Task: estimate the LAK on r2SCAN geometries result for a Ga atom (bonded to 4 O; 3.84 Å from the defect) at an O vacancy holding one H (charge +1; as H on metal; the missing O was bonded to 2 In and 1 Ga; nearest metals Ga at 1.7 Å, In at 2.2 Å, In at 2.3 Å, In at 3.6 Å and In at 3.7 Å) in amorphous In-Ga oxide (In:Ga = 1:1) (remark: such values missed their lab check; a learned potential made the glass; the sign means little, as η is near 1).
Answer: NQCC C_Q for Ga-71 -17.2 MHz

Task: estimate the binary-encounter-Bethe (BEB) theory on G0W0 levels//ωB97X-D3(BJ) result for gaseous As(NEt2)2(OH) (name: bis(diethylamino)(hydroxy)arsine) (remark: not checked against measurements).
Answer: total ionization cross section at an incident electron energy of 50 eV 32.7 Å², total ionization cross section at an incident electron energy of 70 eV 34.6 Å², total ionization cross section at an incident electron energy of 100 eV 33.6 Å², total ionization cross section at an incident electron energy of 200 eV 26.6 Å², total ionization cross section at an incident electron energy of 500 eV 15.5 Å² and total ionization cross section at an incident electron energy of 1000 eV 9.40 Å²

Task: estimate the r2SCAN+rVV10 on rescaled rev-vdW-DF2 geometries result for a layer of atomic O on the N-terminated ε-TaN(10-11) surface (9.5 O atoms/nm²) (remark: the same calculation in rev-vdW-DF2 missed its lab check on pure metals; the layer reconstructs the surface, and other reconstructions may be lower; metastable, as a structure with a displaced host atom lies lower).
Answer: average adsorption energy per O atom relative to H2O(g) − H2(g), negative if exothermic -1.48 eV

Task: estimate the r2SCAN meta-GGA result for In on Hf's site next to In on Hf's site in monoclinic HfO2 [P21/c] (charge 0).
Answer: Q_O (Bader, single atom at r = 1.3 Å from the defect centre) -1.33 e, Q_O (Bader, single atom at r = 2.0 Å from the defect centre) -0.71 e, Q_O (Bader, single atom at r = 2.4 Å from the defect centre) -1.29 e, Q_O (Bader, single atom at r = 2.7 Å from the defect centre) -1.33 e, Q_O (Bader, single atom at r = 2.9 Å from the defect centre) -1.33 e and Q_O (Bader, single atom at r = 3.0 Å from the defect centre) -1.35 e

Task: estimate the r2SCAN+rVV10 result for the reaction H2(g) → H* + H* (dissociative adsorption; H goes to the In adatom and H to the In rest atom) at an adatom and the nearest rest atom (bare In and bare In) on clean InN(0001)-(2×2) surface with In adatoms (1.30 nm² cell) (remark: this method missed its lab check on barriers; its electronic state is in doubt; the path was followed in a higher electronic state).
Answer: reverse barrier 1.17 eV

Task: estimate the rev-vdW-DF2 on r2SCAN+rVV10 geometries result for one B atom on free-standing monolayer 1H-MoS2 with O in place of one S of the upper face (remark: r2SCAN+rVV10 missed the one such barrier measured; bonds of the sheet break open; partly strain, at r2SCAN+rVV10's lattice constant).
Answer: ΔE from the free atom to the saddle point for through-sheet diffusion -1.53 eV and energy at the transition state for passing through, with respect to adsorption on the pristine sheet 1.15 eV

Task: estimate the ωB97M-V//ωB97X-D3(BJ) result for the post-reaction complex of the ligand exchange RhCl(CO)2 + BBr3 → RhBr(CO)2 + BBr2Cl in the gas phase (singlet) (remark: not checked against measurements).
Answer: ΔH_298 with respect to the isolated reactants -138.1 kJ/mol

Q: What does DFT-LDA give for rutile TiO2 with 2 In for Ti and 1 O vacancy in 16 formula units (lowest arrangement found, stress-free, space group P1, the ideal rutile cell's axes a ≤ b) (remark: the same calculation in r2SCAN+rVV10 missed its lab check; the rutile cell can't hold a distortion that may lower it; undoped rutile TiO2 comes out much too soft)?
A: The soft-mode frequency along the a axis is 214 cm-1, the soft TO mode frequency for E ∥ b is 132 cm-1, the soft phonon frequency for polarization along c is 68 cm-1, the fraction of the a-axis ionic permittivity due to the soft mode is 0.23, the relative weight of the soft mode in the phonon part of the permittivity (E ∥ b) is 0.17 and the proportion of the ionic dielectric response along c arising from the soft phonon is 0.52.

Task: estimate the r2SCAN meta-GGA result for V_O containing one H in amorphous In_3Si_1Zn_2O_x (charge +1, with H bonded to In at 1.86 Å, In at 1.87 Å, and 2.69 Å from the nearest O) (remark: a learned potential made the glass; this method's wavenumbers just missed their lab check).
Answer: ω_max of H (harmonic) 1459 cm-1 and Bader charge of H -0.40 e

Task: estimate the r2SCAN on r2SCAN+rVV10 geometries result for a Cl atom (bonded to 3 Rh of the surface) of the adsorbed product of the step TaCl5 → TaCl4* + Cl* on pristine rhodium (111) substrate (coverage 1.01 per nm²) (remark: the product may have lower forms).
Answer: Bader effective charge of chlorine in the ground state -0.39 e, Bader charge of Cl with the core hole (hole charge included) 0.00 e and adsorbate Bader electron gain in the core-hole state (overstates charge transfer) 0.68

Task: estimate the LAK on r2SCAN geometries result for an O atom (bonded to 3 Ga; 3.14 Å from the defect) at an O vacancy with two H 2.7 and 4.2 Å away (charge +2; as one H on metal and a hydroxyl; the missing O was bonded to 3 Ga; the metals nearest to the vacant site are Ga at 2.0 Å, Ga at 2.1 Å, Ga at 2.4 Å, Ga at 2.8 Å and Ga at 3.4 Å) in amorphous Ga-Zn oxide (Ga:Zn = 5:1) (remark: such values missed their lab check; a learned potential made the glass).
Answer: C_Q (e²qQ/h) of ¹⁷O 3.96 MHz

Q: What does r2SCAN+rVV10//rev-vdW-DF2 give for the surface reaction RuH2(PF3)4_ads → RuH2(PF3)3_ads + PF3_ads on Ru(0001) with an O precoverage of 7.5 × 10¹⁴ atoms/cm² (1.59 nm² cell) (remark: the same calculation in rev-vdW-DF2 missed its lab check on clean surfaces' barriers; an earlier saddle may be higher; further bonds break past the saddle)?
A: The ETS − E(gas-phase reactant) is -1.53 eV.

Task: estimate the optB88-vdW//rev-vdW-DF2 result for the surface step Co(CO)3(NO)(ads) → Co(CO)2(NO)(ads) + CO(ads) on Co/Si-terminated CoSi(100) with a preadsorbed I coverage of 4.3 nm⁻² (1.17 nm² cell) (remark: the same calculation in rev-vdW-DF2 missed its lab check on clean surfaces' barriers; the barrier may be far too high, as the top wasn't joined to the reactant; any barrier to entering the layer is left out; no saddle, as the path falls straight to the products).
Answer: apparent barrier along the proposed path, referenced to the gas-phase reactant -1.11 eV

Q: What does HSE06 hybrid DFT give for an aluminum dopant on a silicon site neighboring lithium in an interstitial position in α-quartz silica [P3221, trigonal] (charge +1, spin 1/2, about C1 symmetry, nucleus: Li with 4 O at 1.93 to 2.00 Å, 1 Al at 2.58 Å and 1 Si at 2.59 Å, part of the defect, 3.8 Å from the atom with the most spin) (remark: HSE06, which gave the structure, may spread the hole too far)?
A: The isotropic HFCC of ⁷Li is -0.46 MHz, the dipolar HFCC A_dip of ⁷Li (A∥ = A_iso + 2A_dip) is 0.52 MHz, the ⁷Li quadrupolar coupling constant CQ is 0.09 MHz and the net spin within the atom's Voronoi cell is 0.000 electrons.

Task: estimate the r2SCAN meta-GGA result for Cl_i migration in cubic Ru-Ti compound RuTi [Pm-3m, cubic] (at the highest saddle for diffusion in three dimensions, Cl next to 3 Ru and 2 Ti).
Answer: Bader charge on Cl -0.84 e and V_Bader(Cl) 13.3 Å3

Task: estimate the DFT (PBEsol) result for Cl substituting for Ni at the coincidence interface of Si-terminated NiSi2(111) with O-terminated α-quartz SiO2(0001) (one solute atom per 0.88 nm², matched at 7:4 surface cells, rotated by 19.1°, SiO2 strained by 2.4% and 2.4%) (remark: the same calculation in r2SCAN missed its lab check; an idealized interface, with no sites tried inside the SiO2; the partner has distorted; a lower, rearranged form isn't counted; the conductor would break within itself first; the bare oxygen-rich face may have a lower form).
Answer: change in ideal work of separation per segregant atom, Rice-Wang thermodynamic model, segregant on the NiSi2 fracture surface (negative if embrittling) -1.13 eV

Q: What does collision-limit rate theory on ωB97M-V//ωB97X-D3(BJ) give for the gas-phase ligand exchange Sc(N(CH3)2)3 + Al(CH3)3 → Sc(N(CH3)2)2(CH3) + Al(N(CH3)2)(CH3)2 (remark: not checked against measurements; no saddle was found, and the real rate may be far lower; the pair may be trapped as a complex)?
A: The log10 of an upper bound on the fraction of collisions that lead to reaction at 100 °C in the high-pressure limit is -1.5, the log10 of an upper bound on the fraction of collisions that lead to reaction at 200 °C in the high-pressure limit is -1.1, the log10 of an upper bound on the fraction of collisions that lead to reaction at 300 °C in the high-pressure limit is -0.8 and the log10 of an upper bound on the fraction of collisions that lead to reaction at 400 °C in the high-pressure limit is -0.6.

Task: estimate the r2SCAN meta-GGA result for a Ge dangling bond (backed by two Si and one Ge) with added OH near the interface of SiO2 on relaxed Si0.5Ge0.5(001) (0.9 Å into the Si0.5Ge0.5 from interface 1) (remark: one site in one model; the site was built around H, so may be tight; a lower structure may be missing; not checked against measurements).
Answer: binding energy (positive if bound) relative to a free OH radical, charge 0 before and after 3.99 eV, binding energy (bound if positive) w.r.t. the free OH radical, p-type limit with EF at the VBM of Si0.5Ge0.5 3.99 eV, Eb (>0 bound, free OH radical reference) at midgap EF of Si0.5Ge0.5 3.78 eV and binding energy of OH (positive for bound) referenced to the free OH radical, EF at the conduction-band minimum of Si0.5Ge0.5 3.48 eV

Q: What does G0W0@ωB97X-D3(BJ)//ωB97X-D3(BJ) give for gaseous GeCl2(NCMe) (name: (acetonitrile)dichlorogermanium)?
A: The ionization energy of occupied level 1, counted from the highest, degenerate levels grouped is 9.3 eV, the ionization energy of occupied level 2, counted from the highest, degenerate levels grouped is 10.5 eV, the ionization energy of occupied level 3, counted from the highest, degenerate levels grouped is 10.8 eV, the ionization energy of occupied level 4, counted from the highest, degenerate levels grouped is 11.2 eV, the ionization energy of occupied level 5, counted from the highest, degenerate levels grouped is 11.7 eV and the ionization energy of occupied level 6, counted from the highest, degenerate levels grouped is 12.4 eV.

Q: What does DD-r2SCAN + one-dimensional multiphonon theory with HSE06 coupling give for indium at a substitutional site neighboring nickel in an interstitial position in diamond cubic silicon (net spin 1 μB at charge 0 and 0 μB at charge -1, in a metastable form at charge -1) (remark: other routes probably dominate; depends on where the coupling is taken; such values missed their lab check badly, and real capture can be far faster)?
A: The electron trapping cross-section at 300 K, direct multiphonon mechanism, trap charge 0 before capture is 4.2e-22 cm².

Task: estimate the r2SCAN+rVV10 result for the band of the bend of OH bonded to Ga and In (the higher in wavenumber of 2 such; one mode per cell) at the reacting site after the step O-H* + O-MoO2Cl* → (O)2MoO2* + HCl (earlier: MoO2Cl2 binds at O-H and loses Cl as HCl) on a-InGaZnO4 terminated by OH at an areal density of 6.9 nm⁻² (1.2 nm² cell) (remark: such values missed their lab check in r2SCAN+rVV10; one small patch, and a learned potential made the glass; the product may have lower forms).
Answer: harmonic vibrational frequency 1059 cm-1 and harmonic frequency with H replaced by D 774 cm-1

Task: estimate the r2SCAN meta-GGA result for an In atom (bonded to 5 O; 3.84 Å from the defect) at an O vacancy holding one H (charge +1; as H on metal; the missing O was bonded to 2 In and 1 Ga; nearest metals Ga at 1.8 Å, In at 2.1 Å, In at 2.6 Å, In at 3.2 Å and In at 3.7 Å) in amorphous indium gallium zinc oxide with an atomic ratio of In:Ga:Zn = 3:1:1 (remark: not checked against measurements; a learned potential made the glass; without the cell's charged background, about 0.2 eV higher per unit of positive charge; with the core hole its sign may differ).
Answer: initial-state In 1s binding energy relative to the average for indium in the defect-free film 0.41 eV and In 1s binding energy shift without final-state effects, relative to the same atom in the absence of the defect 0.25 eV

Task: estimate the r2SCAN meta-GGA result for Ca on Y's site next to interstitial H in cubic Y2O3 [Ia-3] (in its lowest form at each charge) (remark: not checked against measurements).
Answer: P_min (q = 0), lowest principal value of the elastic dipole tensor Pij (P > 0 for expansion) 1.6 eV, intermediate eigenvalue of the elastic dipole tensor in charge state 0 (positive for lattice expansion) 3.5 eV and highest principal component of the elastic dipole tensor, P_max (charge state 0, positive for expansion of the host) 6.0 eV

Q: What does RPBE give for a single Cu adatom on Pt(111) with a quarter monolayer of C (remark: the same calculation in r2SCAN+rVV10 missed its lab check on metal adatoms; the added element's arrangement is assumed)?
A: The adsorption energy referenced to the isolated gas-phase atom (negative if bound) is -2.561 eV.

Task: estimate the rev-vdW-DF2 result for the surface reaction AlH(CH3)2(ads) → Al(CH3)2(ads) + H(ads) on Al/Sc-terminated Al3Sc(111) initially covered with N(CH3)2 at 4.3 per nm² (1.16 nm² cell) (remark: this method missed its lab check on clean surfaces' barriers; any barrier to entering the layer is left out).
Answer: ETS − E(gas-phase reactant) -1.35 eV

Task: estimate the PBEsol ΔSCF on r2SCAN geometries result for a copper dopant on a gallium site neighboring a vacant arsenic site in ZB gallium arsenide (charge -1, atom: Cu with 3 As at 2.30 to 2.31 Å, part of the defect) (remark: such values missed their lab check, which had only other elements; one k-point can split like atoms by about 0.3 eV).
Answer: ΔEB(Cu 2p) relative to Cu_Ga (q = -2) 0.31 eV

Task: estimate the LAK on r2SCAN geometries result for an O atom (bonded to 1 In and 2 Ga; 2.52 Å from the defect) at an O vacancy holding one H (charge -1; as H on metal; the missing O was bonded to 1 In and 2 Ga; nearest metals In at 1.7 Å, Ga at 1.9 Å, Ga at 1.9 Å, Ga at 3.2 Å and Ga at 3.6 Å) in amorphous indium gallium zinc oxide with an atomic ratio of In:Ga:Zn = 1:4:1 (remark: such values missed their lab check; a learned potential made the glass; metals trap two of the electrons, and in HSE06 such forms are almost never as stable as charge +1; the sign means little, as η is near 1).
Answer: C_Q (e²qQ/h) of ¹⁷O -4.18 MHz

Task: estimate the r2SCAN+rVV10 result for orthorhombic antipolar HfO2 (space group No. 61, Pbca) containing scandium on 12.5% and tungsten on 6.25% of its cation sites (stress-free, one quasi-random Hf26Sc4W2O64 cell) (remark: not checked against measurements).
Answer: shortest edge length of the pseudo-cubic unit cell 4.977 Å, intermediate pseudocubic lattice constant 5.036 Å and longest pseudocubic lattice constant 5.206 Å

Q: What does HSE06 hybrid DFT give for interstitial H near the interface of SiO2 on Si0.75Ge0.25(001) strained to Si (0.9 Å into the amorphous SiO2 from interface 2, bonded to 1 O at charge +1, bonded to 1 Si at charge -1) (remark: one site in one model; its rebonding leaves an atom further out short of a bond; a lower state of another sort isn't counted; this method missed its lab check; includes rebonding)?
A: The trap energy ET − Ev in Si0.75Ge0.25 band-edge reference, vertical transition 0 → -1 is 0.93 eV, the reorganisation energy released in charge state -1 after vertical charge transition from 0 is 0.29 eV and the ΔQ = (Σ mi ΔR_i²)^½ between charge states 0 and -1 is 3.5 amu^½ Å.

Task: estimate the DFT-LDA result for a van der Waals stack of two identically oriented H-WTe2 monolayers arranged as AbA BcB (sites lettered from the bottom, anions in capitals) (remark: not checked against measurements).
Answer: perpendicular distance between facing atomic planes of neighbouring layers 3.359 Å, potential step (top vacuum minus bottom vacuum) -66.5 mV, frequency of the shearing vibration between rigid layers 15.7 cm-1, LB mode frequency (rigid-layer approximation) 22.4 cm-1, K-point splitting of the top two valence bands 87 meV and difference in mean electrostatic potential at the atomic sites (upper layer minus lower) -62.7 mV

Task: estimate the r2SCAN on HSE06 geometries result for a magnesium dopant on an aluminum site neighboring a nitrogen dopant on an oxygen site in theta-alumina (charge +1, spin 1/2, on the O site with 3 Al at a mean 1.83 Å and the Al site with 6 O at a mean 1.93 Å, about C1 symmetry, nucleus: O with 3 Al at 1.73 to 1.87 Å, 2.71 Å from the atom with the most spin) (remark: in a test radical the isotropic part was over 25% off the all-electron value).
Answer: isotropic ¹⁷O HFCC -7.95 MHz and anisotropic part b of the ¹⁷O hyperfine interaction (A∥ = a_iso + 2b) -4.70 MHz

Task: estimate the DD-PBE0 on HSE06 geometries result for a calcium dopant on an aluminum site neighboring a titanium dopant on an aluminum site in wurtzite aluminum nitride [P63mc, hexagonal] (charge +1, spin 1/2, about C1 symmetry, nucleus: Ca with 5 N at 2.16 to 2.84 Å, part of the defect, 2.21 Å from the atom with the most spin).
Answer: ⁴³Ca nuclear quadrupole coupling constant 3.26 MHz and net spin within the atom's Voronoi cell 0.048 electrons